First-principles data

We ran r2SCAN+D3 on LaGd3O4Br4 in Amm2 and found that its crystal density is 6.68 g/cm³ and its energy above the lowest-energy combination of other phases is 8 meV atom⁻¹.

We ran r2SCAN+rVV10 on AgMg₂AlS₄ in Pmn2₁, no. 31 and found that its crystal density is 2.97 g/cm³, its energy above the lowest-energy combination of other phases is 22 meV atom⁻¹ and its E_coh per atom is 4.13 eV/atom.

We ran r2SCAN on NbCo2Pt in I4/mmm and found that its crystal density is 12.14 g/cm³, its energy above the lowest-energy combination of other phases is 119 meV atom⁻¹, its E_coh per atom is 5.63 eV/atom and its electronic density of states at the Fermi level N(EF) is 0.53 per eV per atom.

When layered LiVO₂ in R3̄m, no. 166 is calculated with r2SCAN+U, the crystal density is 4.17 g/cm³ and the energy above the lowest-energy combination of other phases is -46 meV atom⁻¹. When it is measured, the density is 4.4 g/cm³.

We ran r2SCAN on SrB₄O₇ in Pmn2₁, no. 31 and found that its crystal density is 4.01 g/cm³, its energy above the lowest-energy combination of other phases is -24 meV atom⁻¹ and its E_coh per atom is 6.69 eV/atom. As measured, it has a density of 4.01 g/cm³ (orthorhombic, single crystal).

When CaTi₂Ga₄ in I4/mmm, no. 139 is calculated with r2SCAN, the crystal density is 5.49 g/cm³, the energy above the lowest-energy combination of other phases is 63 meV atom⁻¹, the E_coh per atom is 3.75 eV/atom and the electronic density of states at the Fermi level N(EF) is 0.58 per eV per atom.

We ran PBE on Gd₃Si₅B in P6̄2m, no. 189 and found that its crystal density is 6.37 g/cm³, its energy above the lowest-energy combination of other phases is 66 meV atom⁻¹, its E_coh per atom is 5.04 eV/atom and its electronic density of states at the Fermi level N(EF) is 0.58 per eV per atom.

We ran r2SCAN on Ti₂V₃P₃ in P6₃/mcm, no. 193 and found that its crystal density is 5.30 g/cm³, its energy above the lowest-energy combination of other phases is 194 meV atom⁻¹, its E_coh per atom is 5.12 eV/atom and its electronic density of states at the Fermi level N(EF) is 0.54 per eV per atom.

When WF₄ in I4/mmm, no. 139 is calculated with r2SCAN+U, the crystal density is 6.67 g/cm³ and the energy above the lowest-energy combination of other phases is 37 meV atom⁻¹.

When SrPa₂O₆ in I4/mmm, no. 139 is calculated with r2SCAN, the crystal density is 8.68 g/cm³ and the E_coh per atom is 7.33 eV/atom.

When FePtBe₂ in I4/mmm, no. 139 is calculated with r2SCAN, the crystal density is 10.47 g/cm³, the E_coh per atom is 4.91 eV/atom and the electronic density of states at the Fermi level N(EF) is 0.14 per eV per atom.

When AgMnTe2 in Pna21 is calculated with r2SCAN, the crystal density is 5.63 g/cm³, the energy above the lowest-energy combination of other phases is 69 meV atom⁻¹, the E_coh per atom is 2.92 eV/atom and the electronic density of states at the Fermi level N(EF) is 0.38 per eV per atom.

When PtTaS2 in P63/mmc is calculated with r2SCAN, the crystal density is 10.51 g/cm³, the energy above the lowest-energy combination of other phases is 151 meV atom⁻¹, the E_coh per atom is 5.72 eV/atom and the electronic density of states at the Fermi level N(EF) is 0.30 per eV per atom.

When Ta5CoGe2 in I4/mcm is calculated with PBE, the crystal density is 14.11 g/cm³, the energy above the lowest-energy combination of other phases is -12 meV atom⁻¹, the E_coh per atom is 6.98 eV/atom and the electronic density of states at the Fermi level N(EF) is 0.64 per eV per atom.

When YPdSn in Pnma, no. 62 is calculated with r2SCAN, the crystal density is 7.88 g/cm³, the energy above the lowest-energy combination of other phases is -53 meV atom⁻¹, the E_coh per atom is 4.82 eV/atom and the electronic density of states at the Fermi level N(EF) is 0.43 per eV per atom.

When SrCu₂GeS₄ in Ama2, no. 40 is calculated with PBE, the crystal density is 4.05 g/cm³, the energy above the lowest-energy combination of other phases is -1 meV atom⁻¹ and the E_coh per atom is 3.88 eV/atom. In experiments on SrCu2GeS4 (trigonal), the density is 4 g/cm³ (experimental density).

When RbSn in P4₂/nnm, no. 134 is calculated with r2SCAN, the crystal density is 3.06 g/cm³, the energy above the lowest-energy combination of other phases is 189 meV atom⁻¹ and the E_coh per atom is 2.19 eV/atom.

When Ca₅Bi₃O₁₂ in P6̄2m, no. 189 is calculated with r2SCAN, the crystal density is 6.12 g/cm³, the energy above the lowest-energy combination of other phases is 7 meV atom⁻¹, the E_coh per atom is 4.76 eV/atom and the electronic density of states at the Fermi level N(EF) is 0.14 per eV per atom.

When K₂Se₃ in P2₁2₁2, no. 18 (no spin) is calculated with r2SCAN, the crystal density is 3.41 g/cm³ and the E_coh per atom is 2.77 eV/atom. As measured, K2Se3 (Cmc21) has a density of 3.31 g/cm³ (directly measured, not X-ray density).

When Mo₄NiSiB₂ in I4/mcm, no. 140 is calculated with r2SCAN, the crystal density is 8.57 g/cm³, the E_coh per atom is 5.91 eV/atom and the electronic density of states at the Fermi level N(EF) is 0.67 per eV per atom.

We ran r2SCAN+rVV10 on ordered Rb₀.₅K₀.₅GeCl₃ in Pc, no. 7 and found that its crystal density is 2.74 g/cm³, its energy above the lowest-energy combination of other phases is 19 meV atom⁻¹ and its E_coh per atom is 3.31 eV/atom.

When (SBr₃)(SO₃Cl) in P1̄, no. 2 is calculated with r2SCAN+D4, the crystal density is 2.91 g/cm³ and the energy above the lowest-energy combination of other phases is 35 meV atom⁻¹.

We ran r2SCAN+D4 on PSF₃ in P3̄m1, no. 164 and found that its crystal density is 1.86 g/cm³ and its energy above the lowest-energy combination of other phases is 9 meV atom⁻¹.

When ordered Ba₀.₅Sr₀.₅MnAs₂ in Amm2, no. 38 is calculated with r2SCAN, the crystal density is 5.27 g/cm³, the energy above the lowest-energy combination of other phases is -3 meV atom⁻¹ and the E_coh per atom is 3.69 eV/atom.